Computed values

Sr2Pd3AuGe4 (space group P-4m2, No. 115) | DFT-r2SCAN | n(Pd 4d) per atom summed over filled states 9.3 | centroid of the occupied Pd 4d PDOS (E_F = 0) -3.47 eV | n(Au 5d) per atom summed over filled states 9.6 | centroid of the occupied Au 5d PDOS (E_F = 0) -5.22 eV | n(Ge 4s) per atom summed over filled states 1.6 | centroid of the occupied Ge 4s PDOS (E_F = 0) -8.63 eV
NiPd3 (space group P4/mmm, No. 123) | DFT-r2SCAN | elastic shear modulus 69.8 GPa | elastic modulus 186 GPa | Poisson coefficient 0.33 | ρ_calc 11.2 g/cm³ | hydrostatic bulk modulus 187 GPa | universal anisotropy index A^U 0.88
ordered Ga0.25Al1.75O3 (space group R-3, No. 148) | DFT-r2SCAN | B/G ratio 1.64 | longitudinal acoustic velocity 10.3 km s⁻¹ | transverse speed of sound 5.98 km s⁻¹ | average sound velocity 6.64 km s⁻¹ | Debye temperature (Θ_D) 963 K | κ_L,min 2.9 W/m·K
SrSbO3 (space group P21/c, No. 14) | DFT-r2SCAN | energy spacing of the two uppermost valence bands 0.00 eV
Pr2SiO4Te (space group Pbcm) | DFT-r2SCAN | bulk modulus 114 GPa
GaAlSe3 (space group Cc, No. 9) | r2SCAN+rVV10 | B/G ratio 1.56 | longitudinal acoustic velocity 3.98 km s⁻¹ | transverse speed of sound 2.34 km s⁻¹ | average sound velocity 2.59 km s⁻¹ | Debye temperature (Θ_D) 265 K | κ_L,min 0.57 W/m·K
CsInVCl6 (space group P312, No. 149) | r2SCAN+U+rVV10 shifted to the HSE06 gap | direct absorption onset at α = 1 μm⁻¹ 3.13 eV | calculated absorption onset energy minus bandgap 0.18 eV | direct absorption onset at α = 10 μm⁻¹ 3.27 eV | direct absorption coefficient at 589 nm 0.00 per μm | ideal PCE at 0.5 μm absorber thickness (direct transitions only) 2.4 %
NbInSb (space group Fddd) | DFT-r2SCAN | nearest-neighbour spacing d(Nb–Nb) 2.83 Å | shortest Nb–Sb bond length 2.92 Å | shortest Nb–In bond length 2.93 Å
BaPb3-type yttrium trialuminide | DFT-r2SCAN | nearest-neighbour spacing d(Al–Al) 2.69 Å | shortest Y–Al bond length 3.02 Å
Cu4GaP10 (space group R3m, No. 160) | DFT-r2SCAN | imaginary dielectric function ε_2 (interband only) at 0.5 eV 15 | imaginary dielectric function ε_2 (interband only) at 0.75 eV 5.6 | imaginary dielectric function ε_2 (interband only) at 1 eV 3.0 | imaginary dielectric function ε_2 (interband only) at 1.25 eV 2.0 | imaginary dielectric function ε_2 (interband only) at 1.5 eV 2.1 | imaginary dielectric function ε_2 (interband only) at 2 eV 7.1
C15 KBi2 | r2SCAN+rVV10 | n(K 3p) per atom summed over filled states 6.0 | centroid of the occupied K 3p PDOS (E_F = 0) -15.28 eV | n(Bi 6s) per atom summed over filled states 1.9 | centroid of the occupied Bi 6s PDOS (E_F = 0) -10.77 eV | n(Bi 6p) per atom summed over filled states 3.4 | centroid of the occupied Bi 6p PDOS (E_F = 0) -2.46 eV
zinc orthotellurate (space group R3, No. 146) | DFT-r2SCAN | elastic shear modulus 52.7 GPa | elastic modulus 143 GPa | Poisson coefficient 0.36 | ρ_calc 6.50 g/cm³ | hydrostatic bulk modulus 168 GPa | universal anisotropy index A^U 1.3
Sc2CuAuSn2 (space group Pm) | DFT-r2SCAN | mean Bader effective charge Q_B of Sc 1.60 e | mean Bader effective charge Q_B of Cu -0.92 e | mean Bader effective charge Q_B of Au -1.64 e | mean Bader effective charge Q_B of Sn -0.32 e
FeGa2Se4 (space group P-42m) | DFT-r2SCAN | elastic shear modulus 26.4 GPa | elastic modulus 66.8 GPa | Poisson coefficient 0.26 | ρ_calc 5.00 g/cm³ | hydrostatic bulk modulus 47.1 GPa | universal anisotropy index A^U 1.1
CrRh5Cu2 (space group I4/mmm) | DFT-r2SCAN | position of the reflectivity dip 400 nm | minimum reflectance of the dip 67 %
YHfAl4 (space group F-43m, No. 216) | DFT-r2SCAN | cell volume per atom 18.6 A^3/atom